compound; space group; theory; remark; volume [Å³ per atom]
Sc3Pd2Zn3; P-62m, No. 189; MACE-MPA-0 (machine-learned potential); -; 19
Pu3Ga; Pm-3m; LDA; not the ground state; 21